Simulation summary

gaseous BCpMe2, name: (cyclopentadienyl)dimethylborane; ωB97X-D3(BJ); min. B-C distance (centre to ligand): 1.570 Å; largest B–C separation between centre and ligand: 3.303 Å; angle between two B–C bonds: 121 °; minimum carbon–boron–cyclopentadienyl angle: 97 °; maximum C–B–Cp angle: 140 °